Calculated properties

Calculations on triclinic CsGeTaS5 [No. 2] (gap: G0W0, wavelength: 532, pitch: 239, height: 266) with r²SCAN with the gap of G0W0 from r²SCAN, with independent particles yield a film RI at 532 nm of 2.95 and an optical constant k of the film at 532 nm of 0.11.